Calculations on Cd<sub>4</sub>Zr<sub>3</sub>ScBi<sub>4</sub> in I-42m, #121 with DFT-r2SCAN yield a ΔH<sub>f</sub> of -0.33 eV atom⁻¹.